Simulation summary

Compound; Space group; System; Functional; Result
Zr-Nb-In compound Zr2NbIn; P4/mmm; -; DFT-PBEsol; "logarithmic mean energy of the phonons that couple 12.2 meV; London penetration depth without defects 60 nm; coherence length without defects 71 nm; spread of the superconducting gap over the Fermi surface 41 %; product of λ and the phonons' mean square energy 160 meV²"
KInW2O8 (potassium indium tungsten oxide); P-3m1; -; DFT-r2SCAN; energy of formation -2.24 eV per atom
Pd2BiSb (palladium bismuth antimonide); P-6m2; -; DFT-PBEsol; "density 10.67 g/cm³; states at Fermi level 0.47 per eV per atom"
TbCrSe3 (terbium chromium selenide); Pnma; -; DFT-r2SCAN; "density 6.90 g/cm³; energy above competing phases 42 meV/atom"
SrH2 (strontium hydride); P4/nmm; temperature: 300, doping: 20; r2SCAN's bands with HSE06's correction to the gap (with spin-orbit coupling); calculated band gap with spin-orbit coupling, negative for an overlap 4.03 eV
C1 N1 Ti2; P6_3/mmc; -; DFT-r2SCAN; net moment 0.00 μB per atom
Ti-Ta compound Ti2Ta3; R-3m; -; r2SCAN+rVV10; volume 17.6 Å³ per atom
RbNaO (rubidium sodium oxide); P4/nmm; -; DFT-r2SCAN; energy of formation -1.21 eV per atom